First-principles data

HSE06 hybrid DFT gives a (001)-cut slab of ordered Ba0.5Sr0.5 (thickness ≈ 10 Å, La substituted for the outermost Ba) a density of states within about 0.2 eV of the Fermi level of 0.874 states/eV per atom.
HSE06 hybrid DFT gives neutral Al(Zr) in Zr2PtPdAl2 (space group #187) (36-atom simulation cell) a density of states within about 0.4 eV of the Fermi level of 0.456 states/eV per atom.
DFT-LDA predicts that Ti4In3 (10-11) (space group #176) (t_film = 7.8 Å) has a work function of 4.2 eV.
DFT (PBEsol) gives Y4Cu4O4Se3S (space group #107) a volume of 16 Å³ per atom.